PW91 predicts that rhombohedral C4GePb5 (space group R3m) (pressurized to 1.5 GPa) has a V/N of 21.9 A^3/atom.